DFT results

1. MgGeO3 (R32): PBEsol (remark: doubtful: two programs disagree under PBEsol) hole mass (harmonic mean over directions) 2.498 m_e
2. Al2GaGe (R3m): PET-OMat-S (machine-learned potential) lowest optical phonon at the zone centre (negative if imaginary) 123.0 cm⁻¹